Computed values

compound  symmetry  functional  ΔE$_{f}$ [eV atom⁻¹]  experiment
trigonal dicesium plutonium hexachloride  P$\bar{3}$m1  r2SCAN+U  -2.26  formation enthalpy -466.9 kcal/mol (298 K, solution calorimetry)
rhombohedral PuSbCl$_{6}$  R$\bar{3}$  r2SCAN+rVV10  -1.71  -
La2AlGe3  Imm2  r²SCAN  -0.77  -
Ba2Ag3Zn4In  P-4m2  r²SCAN  -0.23  -
K4Ce3PuSe8  R-3m  r2SCAN+rVV10  -1.98  -
hexagonal Cs$_{3}$AuF$_{8}$  P6$_{3}$mc  r²SCAN  -2.07  -
trigonal Mn$_{2}$(OH)$_{2}$BrCl  P3m1  r2SCAN+U+rVV10  -1.49  -
monoclinic YCuSnSe$_{3}$  P2$_{1}$/m  r²SCAN  -1.06  -
triclinic C$_{15}$H$_{11}$IO$_{4}$  P$\bar{1}$  r2SCAN+rVV10  -0.18  -
rhombohedral Ta$_{2}$Cr$_{3}$Mn  R$\bar{3}$m  r²SCAN  0.04  -
rhombohedral MgNiCo$_{3}$O$_{8}$  R3m  r2SCAN+U  -1.28  -
tetragonal MnPtAu$_{2}$  P4/mmm  r²SCAN  -0.34  -